## Ti2PdSb (No. 123)
r²SCAN results
net magnetic moment μ: 0.00 Bohr magnetons per atom

## Tl3Cu2F7 (No. 139)
r²SCAN results
net magnetic moment μ: 0.00 Bohr magnetons per atom

## Rh3PdPt4 (No. 139)
r²SCAN results
net magnetic moment μ: 0.51 Bohr magnetons per atom

## MoCo4Pt (No. 216)
r²SCAN results
net magnetic moment μ: 1.05 Bohr magnetons per atom

## Zr2FeIr3 (R-3m)
r²SCAN results
net magnetic moment μ: 0.00 Bohr magnetons per atom

## W2RuB2 (No. 71)
r²SCAN results
net magnetic moment μ: 0.00 Bohr magnetons per atom

## TlCuCrCl6 (No. 5)
r2SCAN+U+rVV10 results
net magnetic moment μ: 0.00 Bohr magnetons per atom

## Fr2AuCl4 (P4/mmm)
r2SCAN+rVV10 results
net magnetic moment μ: 0.00 Bohr magnetons per atom

## Sr2InN (No. 11)
r2SCAN+rVV10 results
net magnetic moment μ: 0.00 Bohr magnetons per atom

## Ba4CuZn (No. 123)
r2SCAN+rVV10 results
net magnetic moment μ: 0.12 Bohr magnetons per atom

## Ca2CoWO6 (No. 146)
r2SCAN+U results
net magnetic moment μ: 0.00 Bohr magnetons per atom

## Mg3FeAl12Si4O24(BO3)4 (No. 6)
r2SCAN+U results
net magnetic moment μ: 0.00 Bohr magnetons per atom

## LiV3O3F7 (No. 1)
r2SCAN+U results
net magnetic moment μ: 0.07 Bohr magnetons per atom

## Na3Li3V2F12 (No. 167)
r2SCAN+U results
net magnetic moment μ: 0.20 Bohr magnetons per atom

## K3NaVCl6 (R-3c)
r2SCAN+U+rVV10 results
net magnetic moment μ: 0.00 Bohr magnetons per atom

## Cu2MnGeTe2S2 (No. 5)
r²SCAN results
net magnetic moment μ: 0.00 Bohr magnetons per atom